Computed values

* CrOF (No. 59): r2SCAN+rVV10 volume 10.7 Å³ per atom
* BaTaNbO₆ (No. 188): r2SCAN volume 15.6 Å³ per atom